Computed values

Pd4Si [P4/nbm], (100) surface, 11.0 Å film by optB86b-vdW => electronic density of states near the Fermi level (within about 0.2 eV) 0.427 states/eV per atom
TiNbC2 [P4/mmm, #123] by optB88-vdW => electronic density of states near the Fermi level (within about 0.2 eV) 0.332 states/eV per atom, mean Fermi speed 6.218 10⁵ m/s